Relaxed structures from a DFT study of BuSH adsorbed on bare monoclinic HfO2(-111)

They can include metastable forms and reference structures, such as a clean host or a free molecule. Learned potentials proposed many of the starting structures, and made any amorphous part.

A slab (C4H10Hf36O72S), relaxed in r2SCAN+rVV10 with the first 36 atoms held:
123
Lattice="11.8704 0 0 -4.9449 11.0328 0 0 0 30" pbc="T T F"
O 7.925 3.174 5
O 2.319 6.852 5
O -3.286 10.529 5
O 10.59 0.415 5.448
O 4.985 4.093 5.448
O -0.62 7.771 5.448
O 4.385 0.5 5.553
O -1.22 4.177 5.553
O 5.045 7.855 5.553
O 8.164 0.628 5.949
Hf 9.442 2.306 5.904
O 2.559 4.306 5.949
Hf 3.837 5.984 5.904
O -3.046 7.983 5.949
Hf -1.768 9.662 5.904
O 1.771 1.988 6.135
O 8.036 5.665 6.135
O 2.431 9.343 6.135
Hf 3.791 2.556 6.16
Hf -1.815 6.234 6.16
Hf 4.451 9.911 6.16
Hf 6.25 0.095 6.445
Hf 0.579 0.316 6.425
Hf 0.645 3.773 6.445
Hf 6.844 3.994 6.425
Hf 6.91 7.45 6.445
Hf 1.239 7.671 6.425
O 5.826 2.099 6.943
O 0.221 5.776 6.943
O 6.486 9.454 6.943
O -0.571 2.208 7.154
O 5.695 5.886 7.154
O 0.089 9.564 7.154
O 8.513 3.061 7.492
O 2.908 6.738 7.492
O -2.697 10.416 7.492
O 3.735 2.903 8.133
O -1.867 6.571 8.131
O 4.402 10.256 8.129
O 6.635 0.181 8.496
O 1.038 3.859 8.5
O 7.299 7.537 8.495
O 0.228 0.265 8.736
O 6.492 3.945 8.733
O 0.884 7.616 8.735
Hf 5.473 2.033 9.047
Hf -0.114 5.697 9.033
Hf 6.147 9.378 9.031
O 4.21 0.428 9.185
O -1.391 4.109 9.187
O 4.87 7.79 9.176
Hf -0.281 2.245 9.274
Hf 5.976 5.92 9.272
Hf 0.374 9.598 9.267
Hf 8.541 3.538 9.495
Hf 2.933 7.22 9.495
Hf -2.672 10.896 9.5
O 9.65 1.671 9.584
O 4.043 5.356 9.595
O -1.567 9.025 9.579
Hf 8.371 0.079 9.732
Hf -2.836 7.436 9.738
Hf 2.787 3.746 9.769
O 8.024 5.517 10.047
O 2.42 9.199 10.031
O 1.762 1.841 10.054
O 7.229 1.918 10.263
O 1.618 5.593 10.284
O -3.993 9.271 10.279
O -1.094 6.554 10.647
O 5.172 10.227 10.647
O 4.504 2.865 10.659
O -0.249 2.747 11.279
O 6.022 6.461 11.27
O 0.404 10.091 11.273
O 8.844 3.579 11.615
O 3.213 7.276 11.61
O -2.386 10.917 11.612
O 8.03 0.008 11.824
O -3.179 7.362 11.833
O 2.441 3.69 11.874
Hf 1.413 1.788 12.347
Hf 7.604 2.011 12.307
Hf 7.679 5.459 12.309
Hf 1.992 5.703 12.329
Hf 2.067 9.152 12.334
Hf -3.604 9.363 12.329
O 6.476 3.805 12.485
O 0.213 0.12 12.61
Hf -1.15 6.905 12.616
O 0.866 7.484 12.619
Hf 5.124 10.589 12.613
Hf 4.458 3.227 12.708
O 5.706 1.48 12.847
Hf 5.057 7.171 12.849
Hf -1.187 3.479 12.868
O 0.084 5.166 12.86
O 6.364 8.836 12.882
Hf -0.536 10.834 12.859
O 9.477 1.603 13.211
O 3.842 5.361 13.229
O -1.74 8.962 13.226
O 3.259 1.644 13.328
O -2.355 5.367 13.328
O 3.923 9.053 13.325
O 0.323 2.597 13.774
O 6.548 6.217 13.778
O 0.982 9.959 13.769
H 7.269 2.725 14.844
H 5.808 4.881 14.861
H 7.92 0.367 15.332
S 5.159 3.767 15.34
H 5.552 0.939 15.544
C 6.638 2.784 15.742
C 6.27 1.395 16.232
C 7.49 0.487 16.334
H 1.471 9.655 16.257
H 7.212 3.332 16.49
H 8.259 0.972 16.947
C 2.201 10.15 16.899
H 3.085 9.513 16.955
H 5.774 1.477 17.205
H 1.784 10.233 17.906

A slab (C4H10Hf36O72S), relaxed in r2SCAN+rVV10 with the first 36 atoms held:
123
Lattice="11.8704 0 0 -4.9449 11.0328 0 0 0 30" pbc="T T F"
O 7.925 3.174 5
O 2.319 6.852 5
O -3.286 10.529 5
O 10.59 0.415 5.448
O 4.985 4.093 5.448
O -0.62 7.771 5.448
O 4.385 0.5 5.553
O -1.22 4.177 5.553
O 5.045 7.855 5.553
O 8.164 0.628 5.949
Hf 9.442 2.306 5.904
O 2.559 4.306 5.949
Hf 3.837 5.984 5.904
O -3.046 7.983 5.949
Hf -1.768 9.662 5.904
O 1.771 1.988 6.135
O 8.036 5.665 6.135
O 2.431 9.343 6.135
Hf 3.791 2.556 6.16
Hf -1.815 6.234 6.16
Hf 4.451 9.911 6.16
Hf 6.25 0.095 6.445
Hf 0.579 0.316 6.425
Hf 0.645 3.773 6.445
Hf 6.844 3.994 6.425
Hf 6.91 7.45 6.445
Hf 1.239 7.671 6.425
O 5.826 2.099 6.943
O 0.221 5.776 6.943
O 6.486 9.454 6.943
O -0.571 2.208 7.154
O 5.695 5.886 7.154
O 0.089 9.564 7.154
O 8.513 3.061 7.492
O 2.908 6.738 7.492
O -2.697 10.416 7.492
O 3.742 2.901 8.128
O -1.871 6.579 8.134
O 4.398 10.247 8.131
O 6.638 0.181 8.495
O 1.029 3.859 8.496
O 7.303 7.537 8.5
O 0.224 0.26 8.735
O 6.493 3.944 8.735
O 0.887 7.622 8.732
Hf 5.488 2.023 9.03
Hf -0.132 5.711 9.047
Hf 6.152 9.374 9.033
O 4.209 0.434 9.177
O -1.394 4.106 9.19
O 4.875 7.786 9.187
Hf -0.286 2.243 9.269
Hf 5.984 5.923 9.275
Hf 0.37 9.597 9.27
Hf 8.539 3.54 9.5
Hf 2.938 7.215 9.494
Hf -2.673 10.898 9.495
O 9.643 1.669 9.577
O 4.046 5.349 9.584
O -1.564 9.033 9.59
Hf 8.375 0.081 9.736
Hf 2.766 3.756 9.732
Hf -2.819 7.425 9.77
O 1.76 1.844 10.03
O 2.419 9.193 10.046
O 8.026 5.518 10.056
O 7.218 1.917 10.277
O 1.625 5.597 10.262
O -3.988 9.269 10.286
O 4.512 2.872 10.644
O 5.172 10.232 10.646
O -1.098 6.549 10.66
O -0.26 2.726 11.277
O 6.016 6.426 11.282
O 0.414 10.13 11.269
O 8.824 3.562 11.613
O 3.24 7.256 11.616
O -2.392 10.95 11.609
O 8.031 0.008 11.828
O 2.423 3.683 11.821
O -3.164 7.365 11.875
Hf 1.406 1.797 12.339
Hf 7.606 2.007 12.327
Hf 7.679 5.462 12.346
Hf 2 5.688 12.304
Hf 2.073 9.136 12.304
Hf -3.613 9.379 12.331
O 0.878 7.477 12.508
O 0.207 0.127 12.622
Hf 4.463 3.23 12.609
O 6.477 3.796 12.61
Hf 5.116 10.586 12.614
Hf -1.148 6.901 12.71
O 0.096 5.154 12.832
Hf -0.548 10.847 12.848
O 5.705 1.477 12.875
Hf -1.193 3.477 12.866
Hf 5.083 7.157 12.874
O 6.349 8.843 12.867
O 9.469 1.603 13.227
O 3.869 5.274 13.208
O -1.762 9.035 13.23
O 3.266 1.693 13.32
O -2.348 5.321 13.33
O 3.909 9.051 13.324
O 0.328 2.61 13.774
O 6.588 6.267 13.777
O 0.946 9.897 13.775
H 0.184 8.537 14.834
H 1.289 5.827 14.948
H 2.404 8.095 15.294
S -0.456 7.44 15.357
H 3.681 5.91 15.593
H 4.832 8.178 15.702
C 1.051 6.498 15.782
C 2.223 7.402 16.124
C 3.5 6.615 16.412
H 0.783 5.851 16.619
C 4.711 7.527 16.576
H 5.631 6.956 16.694
H 1.961 8.03 16.982
H 3.366 6.006 17.311
H 4.596 8.186 17.44

A slab (C4H10Hf36O72S), relaxed in r2SCAN+rVV10 with the first 36 atoms held:
123
Lattice="11.8704 0 0 -4.9449 11.0328 0 0 0 30" pbc="T T F"
O 7.925 3.174 5
O 2.319 6.852 5
O -3.286 10.529 5
O 10.59 0.415 5.448
O 4.985 4.093 5.448
O -0.62 7.771 5.448
O 4.385 0.5 5.553
O -1.22 4.177 5.553
O 5.045 7.855 5.553
O 8.164 0.628 5.949
Hf 9.442 2.306 5.904
O 2.559 4.306 5.949
Hf 3.837 5.984 5.904
O -3.046 7.983 5.949
Hf -1.768 9.662 5.904
O 1.771 1.988 6.135
O 8.036 5.665 6.135
O 2.431 9.343 6.135
Hf 3.791 2.556 6.16
Hf -1.815 6.234 6.16
Hf 4.451 9.911 6.16
Hf 6.25 0.095 6.445
Hf 0.579 0.316 6.425
Hf 0.645 3.773 6.445
Hf 6.844 3.994 6.425
Hf 6.91 7.45 6.445
Hf 1.239 7.671 6.425
O 5.826 2.099 6.943
O 0.221 5.776 6.943
O 6.486 9.454 6.943
O -0.571 2.208 7.154
O 5.695 5.886 7.154
O 0.089 9.564 7.154
O 8.513 3.061 7.492
O 2.908 6.738 7.492
O -2.697 10.416 7.492
O 3.736 2.903 8.134
O -1.867 6.572 8.131
O 4.402 10.257 8.129
O 6.635 0.182 8.496
O 1.038 3.859 8.5
O 7.299 7.537 8.495
O 0.228 0.265 8.736
O 6.492 3.945 8.733
O 0.884 7.616 8.736
Hf 5.474 2.033 9.047
Hf -0.114 5.697 9.032
Hf 6.147 9.379 9.032
O 4.21 0.428 9.184
O -1.391 4.11 9.185
O 4.87 7.79 9.176
Hf -0.28 2.246 9.273
Hf 5.976 5.92 9.271
Hf 0.374 9.599 9.267
Hf 8.542 3.539 9.495
Hf 2.933 7.22 9.494
Hf -2.671 10.896 9.501
O 9.651 1.672 9.584
O 4.043 5.356 9.593
O -1.567 9.025 9.58
Hf 8.372 0.08 9.734
Hf -2.836 7.436 9.738
Hf 2.788 3.745 9.77
O 8.024 5.518 10.045
O 2.419 9.2 10.032
O 1.763 1.84 10.055
O 7.229 1.918 10.265
O 1.618 5.591 10.283
O -3.993 9.271 10.278
O -1.095 6.552 10.647
O 5.172 10.228 10.649
O 4.507 2.865 10.661
O -0.247 2.751 11.277
O 6.022 6.458 11.269
O 0.405 10.096 11.274
O 8.842 3.583 11.612
O 3.213 7.275 11.607
O -2.385 10.917 11.613
O 8.031 0.009 11.826
O -3.178 7.363 11.833
O 2.443 3.689 11.875
Hf 1.413 1.789 12.347
Hf 7.605 2.013 12.307
Hf 7.679 5.46 12.31
Hf 1.992 5.703 12.327
Hf 2.068 9.15 12.329
Hf -3.604 9.364 12.329
O 6.481 3.803 12.502
O 0.212 0.121 12.609
Hf -1.15 6.906 12.615
O 0.865 7.485 12.612
Hf 5.123 10.589 12.614
Hf 4.459 3.224 12.712
Hf 5.057 7.172 12.847
O 5.709 1.48 12.86
Hf -1.186 3.482 12.865
O 0.085 5.168 12.862
O 6.364 8.838 12.882
Hf -0.533 10.832 12.863
O 9.478 1.613 13.206
O 3.843 5.364 13.225
O -1.739 8.962 13.227
O 3.259 1.642 13.328
O -2.354 5.368 13.328
O 3.924 9.048 13.317
O 0.322 2.597 13.773
O 6.55 6.221 13.778
O 0.986 9.954 13.771
H 5.804 4.881 14.853
H 7.199 2.667 15.065
S 5.094 3.808 15.34
H 2.86 10.728 15.265
H 5.583 0.878 15.592
H 8.791 1.083 15.765
C 6.499 2.792 15.899
C 8.226 0.222 16.127
C 6.007 1.451 16.422
H 3.99 10.583 16.616
H 7.017 3.353 16.68
C 7.11 0.626 17.083
H 5.202 1.631 17.14
H 1.706 10.758 17.5
H 7.522 1.184 17.932

A slab (C4H10Hf36O72S), relaxed in r2SCAN+rVV10 with the first 36 atoms held:
123
Lattice="11.8704 0 0 -4.9449 11.0328 0 0 0 30" pbc="T T F"
O 7.925 3.174 5
O 2.319 6.852 5
O -3.286 10.529 5
O 10.59 0.415 5.448
O 4.985 4.093 5.448
O -0.62 7.771 5.448
O 4.385 0.5 5.553
O -1.22 4.177 5.553
O 5.045 7.855 5.553
O 8.164 0.628 5.949
Hf 9.442 2.306 5.904
O 2.559 4.306 5.949
Hf 3.837 5.984 5.904
O -3.046 7.983 5.949
Hf -1.768 9.662 5.904
O 1.771 1.988 6.135
O 8.036 5.665 6.135
O 2.431 9.343 6.135
Hf 3.791 2.556 6.16
Hf -1.815 6.234 6.16
Hf 4.451 9.911 6.16
Hf 6.25 0.095 6.445
Hf 0.579 0.316 6.425
Hf 0.645 3.773 6.445
Hf 6.844 3.994 6.425
Hf 6.91 7.45 6.445
Hf 1.239 7.671 6.425
O 5.826 2.099 6.943
O 0.221 5.776 6.943
O 6.486 9.454 6.943
O -0.571 2.208 7.154
O 5.695 5.886 7.154
O 0.089 9.564 7.154
O 8.513 3.061 7.492
O 2.908 6.738 7.492
O -2.697 10.416 7.492
O 3.738 2.894 8.131
O -1.864 6.578 8.128
O 4.396 10.258 8.132
O 6.642 0.182 8.5
O 1.034 3.859 8.495
O 7.295 7.538 8.496
O 0.227 0.267 8.734
O 6.489 3.939 8.735
O 0.888 7.62 8.735
Hf 5.491 2.02 9.032
Hf -0.118 5.701 9.031
Hf 6.134 9.388 9.046
O 4.213 0.432 9.187
O -1.395 4.112 9.176
O 4.87 7.782 9.184
Hf -0.289 2.242 9.272
Hf 5.979 5.921 9.269
Hf 0.378 9.601 9.273
Hf 8.538 3.545 9.495
Hf 2.934 7.217 9.5
Hf -2.669 10.894 9.496
O 9.649 1.678 9.596
O 4.038 5.347 9.58
O -1.561 9.027 9.584
Hf 2.769 3.757 9.738
Hf -2.839 7.434 9.733
Hf 8.392 0.069 9.766
O 1.76 1.839 10.047
O 8.024 5.523 10.031
O 2.421 9.196 10.053
O 7.224 1.917 10.282
O 1.612 5.593 10.278
O -3.982 9.274 10.268
O 4.512 2.877 10.647
O -1.094 6.549 10.646
O 5.163 10.216 10.655
O -0.241 2.783 11.271
O 6.01 6.415 11.277
O 0.41 10.104 11.277
O 8.818 3.601 11.609
O 3.219 7.239 11.61
O -2.366 10.933 11.62
O 2.429 3.686 11.833
O -3.182 7.364 11.823
O 8.046 0.013 11.871
Hf 1.411 1.784 12.317
Hf 7.6 2.029 12.325
Hf 7.674 5.477 12.341
Hf 2.002 5.686 12.328
Hf 2.074 9.142 12.341
Hf -3.606 9.367 12.31
O 0.209 0.129 12.494
Hf 4.456 3.229 12.615
O 6.473 3.808 12.624
Hf -1.141 6.911 12.61
O 0.874 7.477 12.609
Hf 5.115 10.585 12.701
O 5.691 1.489 12.855
Hf -1.202 3.492 12.853
O 0.103 5.16 12.883
Hf 5.071 7.155 12.864
O 6.369 8.841 12.867
Hf -0.524 10.84 12.865
O 9.452 1.685 13.219
O 3.867 5.287 13.228
O -1.733 8.951 13.211
O 3.254 1.692 13.33
O -2.338 5.375 13.325
O 3.919 8.996 13.322
O 0.287 2.542 13.78
O 6.594 6.29 13.777
O 0.987 9.953 13.77
H -3.319 10.59 14.918
H -0.465 1.056 14.966
S 10.553 0.065 15.356
H 6.7 8.967 15.417
H -0.803 9.963 15.607
H -2.712 8.425 16.011
C 6.819 9.883 15.999
C -3.616 10.376 15.956
H 1.409 0.303 16.479
C -2.656 9.364 16.572
C -1.22 9.862 16.612
H 6.527 9.673 17.029
H -0.57 9.162 17.139
H -1.15 10.829 17.114
H -2.997 9.138 17.588
